Calculated properties

compound & space group & case & theory & remark & result \\
\hline
Al(CH3)3 adsorbed on Al-terminated θ-CuAl2(001) precovered with 1.6 hfac per nm² & - & 1.83 nm² cell, hfac: hexafluoroacetylacetonate & optB88-vdW//rev-vdW-DF2 & the same calculation in rev-vdW-DF2 missed its lab check on clean surfaces; the surface itself rearranges; the clean surface's cell may differ in width & adsorption energy difference from the bare surface (positive if weaker) 0.06 eV \\
RuO(PhEt) adsorbed on Ru(0001) & - & PhEt: ethylbenzene & optB88-vdW//rev-vdW-DF2 & the same calculation in rev-vdW-DF2 missed its lab check & formation energy w.r.t. Ru(s) + CH4(g) + H2O(g) + H2(g) 6.37 eV \\
gaseous ZrCl(OMe) & - & name: chloro(methoxo)zirconium & PBE0-D3(BJ)//ωB97X-D3(BJ) & not checked against measurements; a ground state's spin is unsure & adiabatic ionization energy 6.44 eV; EA_v 0.76 eV; EA_adiab 0.88 eV \\
gas-phase reaction WOI3 → WI3 + O & - & - & a collision-limit estimate on CCSD(T)//PBE0-D3(BJ) with Lindemann falloff & not checked against measurements & log10 of the upper limit to the rate constant in s⁻¹ at 300 °C in 100 Pa of N2 -45.8 \\
bare Ag(111) & - & ordered monolayer of the phosphonic acid C4H11O3P (R-PO(OH)2 → RPO3H* + ½ H2, R = butyl), 3.97 molecules per nm², 2 per cell & BEEF-vdW on rev-vdW-DF2 geometries & this kind of calculation missed its lab check; such changes were mostly too negative & change in work function after coating (Δφ) -0.39 eV \\
a-SiO2 (4.1 OH/nm²) & - & O atom (in CH2O; bonded to C, and to Si of the surface) of reacted HCHO (inserted into a surface Si-O bond), adsorption density 0.69 nm⁻² & r2SCAN ΔSCF on r2SCAN+rVV10 geometries & its lab check passed, but had no case like this; one small patch, and a learned potential made the glass; the surface is metastable, as it has a lower form; other products may be lower & O 1s BE (vs. E_vac of the adsorbate-free surface, one-point calibration to experiment) 538.48 eV; O 1s relative binding energy (substrate line set to zero) 0.27 eV; initial-state part of BE(O 1s) − BE(substrate O 1s) 0.23 eV; ΔBE_final(O 1s) vs. substrate peak 0.04 eV \\
gaseous SiMe2(NCO) & - & name: (isocyanato)dimethylsilicon & ωB97M-V without VV10//ωB97X-D3(BJ) & - & molecular dipole moment 2.89 D \\
BuSH adsorbed on hydroxylated monoclinic ZrO2(-111), with 4.5 bridging OH per nm² & - & coverage 0.75 per nm², intact & ωB97M-V//r2SCAN+rVV10 & not checked against measurements; at best metastable, as a reacted form is lower in r2SCAN+rVV10; a bond of the surface opens & E_ads (negative for stable adsorption) -1.06 eV \\
overall reaction MoF6(g) + 6 Al(CH3)3(g) → Mo(s) + 6 Al(CH3)2F(g) + 3 C2H6(g) & - & - & ωB97M-V with measured sublimation enthalpies & this method missed its lab check & ΔH_r at 298 K -10.69 eV \\
amorphous ternary oxide containing gallium and zinc in a mole ratio of 2 to 1 & - & Zn atom (neighbours O at 1.92, 1.98 and 2.08 Å; H at 1.75 Å; nearest metal Zn at 2.95 Å; 1.75 Å from the defect) at an O vacancy holding one H (charge -1; as H on metal; the missing O was bonded to 2 Ga and 2 Zn; nearest metals Ga at 1.1 Å, Ga at 1.7 Å, Zn at 2.5 Å, Ga at 3.2 Å and Zn at 3.4 Å) & r2SCAN & not checked against measurements; a learned potential made the glass; metals trap two of the electrons, and in HSE06 such forms are almost never as stable as charge +1; includes a lasting rearrangement of the glass; without the cell's charged background, about 0.2 eV higher per unit of positive charge; with the core hole its sign may differ & Zn 1s binding energy shift in the initial-state approximation, relative to the Zn mean in the pristine film 0.37 eV; Zn 1s binding energy shift in the initial-state approximation, relative to the same atom without the defect 0.00 eV \\
Ge(111), with one H on each top Ge atom & - & etch step (*Ge)3GeH + CF2(g) → (*Ge)2GeH-CF2-*Ge (CF2 inserting into the Ge-Ge back bond), 1.25 nm² cell & transition-state theory on HSE06-D3(BJ)//r2SCAN+rVV10 & r2SCAN+rVV10 missed its lab check on barriers & log10 of the forward rate per vacant site (s⁻¹) from the gas at a reactant partial pressure of 1 Torr and 25 °C -13.1; log10 of the forward rate per vacant site (s⁻¹) from the gas at a reactant partial pressure of 1 Torr and 250 °C -6.9; log10 of the forward rate per vacant site (s⁻¹) from the gas at a reactant partial pressure of 1 Torr and 600 °C -3.5; log₁₀[k(25 °C)/s⁻¹] for reaction from the adsorbed complex -4.7 \\
aqueous Si-O scission with HF2⁻ as the etching species (Si(OH)3-OSi(OH)3 cluster for SiO2) & - & 1 further explicit water, etchant at 1 mol/L, associative path & LC-ωPBE-D3(BJ)/SMD//B3LYP-D4 & this method missed its lab check; with so few waters the separated reactants lie too high, so the etchant seems too reactive & effective activation Gibbs energy at 25 °C (maximum rise above the lowest preceding minimum, reactants included) 39.3 kJ/mol; common logarithm of the transition-state theory (TST) rate per bond per second in 1 molar etchant at 25 °C 5.9 \\
amorphous multicomponent oxide with In, Ga and Zn cations in a mole ratio of 5:1:6 & - & O atom (bonded to 2 In and 2 Zn at 2.07 to 2.19 Å), defect-free quenched configuration #2 & HSE06 on r2SCAN geometries & such values missed their lab check; a learned potential made the glass & ¹⁷O C_Q -3.79 MHz \\
amorphous Al2O3 with 7.2 OH per nm² & - & reaction OH* + BuCCH → C6H9* + H2O (BuCCH = 1-hexyne), 1.11 nm² cell & ωB97M-V//r2SCAN+rVV10 & r2SCAN+rVV10 missed its lab check on barriers; includes a surface proton's move; one patch of a glass that a learned potential made; the slab has a lower form & reaction barrier from the adsorbed state 1.30 eV \\
otherwise clean Si0.25Ge0.75(001)-2×1, strained to the lattice of Si (−3.0%) & - & reaction Cl* + H* → HCl(g) (recombinative desorption) at the two atoms of one dimer (Si-Cl and Si-H), 2.36 nm² cell & HSE06-D3(BJ)//r2SCAN+rVV10 & r2SCAN+rVV10 missed its lab check on barriers; one random arrangement of the alloy; the saddle may be that of another motion & forward reaction barrier, E_a,fwd 2.42 eV; ΔE‡_rev (referenced to an intermediate) 1.28 eV; energetic span of the reaction path, desorption included (largest rise from any state to a later one) 2.78 eV \\
diamond cubic Si & Fd-3m & interstitial Zn, charge +1, spin 1/2, about Td symmetry, nucleus: Si with 4 Si at 2.36 to 2.42 Å and 1 Zn at 2.47 Å, 2.47 Å from the atom with the most spin, mean of 4 alike & r2SCAN on HSE06 geometries & probably depends on the cell's size & net unpaired spin inside the atomic Voronoi polyhedron 0.024 electrons \\
polar orthorhombic ZrO2 (space group 29) with a cation-site Ce fraction of 6.25% & - & zero stress, single Zr30Ce2O64 SQS, homogeneous polarization switching via the tetragonal phase & r2SCAN & not checked against measurements & switching barrier E_b 32.5 meV per formula unit; energy of the polarization-reversed state with respect to the starting state, for a fixed dopant arrangement 2.7 meV per formula unit; spontaneous polarization P_s (half the switched charge along c) 48.9 μC cm⁻² \\
IrAl & Pm-3m & Zr on Ir's site at the antiphase boundary on (110), with a shift of 1/2[1-11], after sliding sideways from the ideal structure & r2SCAN & - & QTAIM charge of Zr in the site adjacent to the fault plane 1.30 e; shortest interatomic distance from Zr at the site adjacent to the fault plane (closest site) 2.721 Å; zirconium Bader net charge away from the fault (bulk-like site) 0.97 e; nearest-neighbor distance of Zr far from the fault 2.689 Å; relaxation volume far from the fault 10.1 Å^3 \\
an isolated pair of neutral Cl and Au atoms & - & lowest electronic state found, head-on collision, by centre-of-mass energy & scalar-relativistic CCSD(T) & not checked against measurements; less sure, as one determinant describes the pair poorly & turning-point distance for a collision energy of 1000 eV 0.609 Å \\
gaseous SeBr(NH2) & - & name: amidobromoselenium & ωB97M-V without VV10//ωB97X-D3(BJ) & - & molecular dipole moment 1.83 D \\
an isolated pair of neutral Fe and Cu atoms & - & lowest electronic state found, head-on collision, by centre-of-mass energy & scalar-relativistic CCSD(T) & not checked against measurements & turning-point distance for a collision energy of 3000 eV 0.3737 Å \\
Si28B6P4O75 glass (a borophosphosilicate with Si, B and P in the atomic proportions 14:3:2) & - & reaction P-O + H2O → P-OH + H-O of one molecule with one P-O bond, for one 1.57 Å P–O bond chosen for a low-energy transition state, attacked P bonded to 4 O, leaving O bonded to 1 P and 1 Si with a bond angle of 128° & PBE0-D3(BJ) on r2SCAN+rVV10 geometries & the glass is a bond-switching model & theoretical E_g(Γ) before the molecule arrives 7.73 eV; theoretical band gap E_g of the simulation cell (Γ point, pre-reactive complex) 7.48 eV; theoretical band gap E_g of the simulation cell (Γ point, product) 7.65 eV \\
one Re atom on free-standing monolayer 1T-PtSe2 with one Se vacancy in the upper face & - & - & rev-vdW-DF2 on r2SCAN+rVV10 geometries & the same calculation in r2SCAN+rVV10 missed its lab check; a second code binds it more weakly; a lower state that displaces an atom of the sheet isn't counted & adsorption energy at the most stable site, relative to the isolated atom (positive = bound) 5.04 eV \\
clean C54-TiSi2(001) surface & - & reaction Hacac → acac* + H* (by O-H scission; Hacac = acetylacetone (enol)), at a gas pressure of 10 Pa, in a 1.57 nm² simulation cell & transition-state theory on optB88-vdW//r2SCAN+rVV10 & r2SCAN+rVV10 missed its lab check on sticking probabilities; its electronic state is in doubt; other bonds change too; the slab has a lower form & Arrhenius activation energy of the reaction from the adsorbed state at 250 °C 0.75 eV; common logarithm of the forward reaction rate coefficient (per second, from the adsorbed state) at 250 °C 4.8; log10(k_−1/s⁻¹) for the reverse step at 250 °C -0.4; decadic logarithm of the reaction probability per incident molecule at 250 °C 0.0 \\
gas-phase reaction Zn(tBu)Cl → ZnHCl + Me2C=CH2 & - & - & transition-state theory on ωB97M-V//PBE0-D3(BJ) & not checked against measurements & common logarithm of the unimolecular rate coefficient in the high-pressure limit (s⁻¹), 200 °C -10.8; common logarithm of the unimolecular rate coefficient in the high-pressure limit (s⁻¹), 300 °C -6.5; common logarithm of the unimolecular rate coefficient in the high-pressure limit (s⁻¹), 400 °C -3.5 \\
B(NH2)2⁻ formation by electron attachment to gas-phase BH(NH2)2 with loss of a neutral hydrogen atom & - & - & ωB97M-V//ωB97X-D3(BJ) & not checked against measurements & thermochemical threshold at 0 K 4.56 eV \\
gas-phase dissociation AsH2(NEt2)⁻ → AsH2⁻ + NEt2 & - & - & ωB97M-V//ωB97X-D3(BJ) & not checked against measurements; the ion is at best metastable & dissociation energy at 0 K 0.36 eV \\
O vacancy near the interfaces of ZrO2 over SiO2 on Si(001) & - & in a-SiO2, 2.2 Å from the Si(001)/SiO2 interface (top Si face, interface 1), site bonded to 2 Si & HSE06 & one site in one model & net spin moment of the cell at charge 0 0.00 μB; nearest Si–Si spacing across the vacancy for q = 0 2.51 Å \\
gas-phase dissociative electron attachment e⁻ + SiF(NMe2) → Si(NMe2)⁻ + F & - & - & ωB97M-V//ωB97X-D3(BJ) & not checked against measurements; a ground state's spin is unsure & thermochemical threshold at 0 K 6.35 eV \\
zinc oxide (ZnO) & P6_3mc, #186 & I_2 stacking fault on (0001), normal strain of +3% across the plane (positive = tensile), σ_⊥ held at the resulting value and its work included & HSE06 on r2SCAN geometries & - & −eΔφ across the fault, going toward the cation face (φ = electrostatic potential) -0.136 eV \\
gas-phase reaction MoOCl4 + cyclo[OSiH2OSiH2] → MoO(OSiH2OSiH2Cl)Cl3 & - & second reactant: a molecular model of a siloxane ring of two Si; surface modeled: silica & PW6B95-D3(BJ)//ωB97X-D3(BJ) & not checked against measurements; the new group bends back onto the metal, which a surface may not allow & enthalpy change from reactants to products at 298 K -150.4 kJ/mol \\
gaseous CHFClI & - & name: chlorofluoroiodomethane & binary-encounter-Bethe (BEB) theory on Hartree-Fock orbitals with an ωB97M-V threshold & not checked against measurements & maximum total electron-impact ionization cross section 10.6 Å²; peak position of the electron-impact ionization cross section 70 eV \\